Calculated properties

r2SCAN run on (210)-oriented Au1 Cl6 Ge2 Na1 surface in Pa-3 finished: specific surface energy = 0.12 J/m^2